[r2SCAN] monoclinic HfO₂, Cu interstitial (Cuᵢ), total magnetic moment 0 μB for q = +1 and 1 μB for q = 0 (remark: one charge is never the lowest (negative U); the host also self-traps holes; such barriers missed their lab check, and real ones can be far lower): classical barrier for hole capture at charge state 0 (configuration-coordinate diagram) = 2.10 eV